Computed values

In4Cu4TeSe3S4 in P1, triclinic
functional: LDA
remark: doubtful: it includes the strain energy of another functional's geometry
energy of mixing from CuInSeS and CuInTeS in the P1 structure: 8.980 meV/atom